Computed values

Task: estimate the PET-MAD-S 1.6 (machine-learned potential) result for Mg2Hg3SeTe4 (Imm2).
Answer: volume 33.6 Å³/atom